First-principles data

- CoPdGe$_{2}$ in P2$_{1}$: revPBE density of states within about 0.2 eV of the Fermi level 0.508 states/eV per atom
- Pt$_{5}$CdAs in P4/mmm: DFT (LDA) density of states within about 0.2 eV of the Fermi level 0.451 states/eV per atom
- NbMoS$_{2}$Se$_{2}$ in P$\bar{6}$m2, +3% equibiaxial strain in (0001), other strain components zero: MS2 density of states within about 0.2 eV of the Fermi level 0.531 states/eV per atom
- Co$_{3}$PdFe$_{3}$ in R3: DFT-PBE density of states within about 0.2 eV of the Fermi level 0.829 states/eV per atom, spin polarisation near the Fermi level -59.24 %, largest spin moment on one atom 2.649 μB